Crystal, Space group, Method, "Mean ε2 over 800–2500 nm (interband only, no Drude term)"
orthorhombic MoRhCu, "Imm2, orthorhombic", DFT-r2SCAN, 44
rhombohedral Ba2Pt6GeB, "R-3m, rhombohedral", DFT-r2SCAN, 37
tetragonal Rb3Pa2H2O5, "I4/mmm, tetragonal", DFT-r2SCAN, 0.07
orthorhombic La2Zn5Ge, "Cmcm, orthorhombic", DFT-r2SCAN, 34
ScMgZr2O, P4/mmm, DFT-r2SCAN, 29
tetragonal BaPdZnGe2, "I-4m2, tetragonal", DFT-r2SCAN, 17
Ag4SbSe4, C2/m, r2SCAN+rVV10, 8.7
Ag4Au4Ge, I4/mmm, DFT-r2SCAN, 48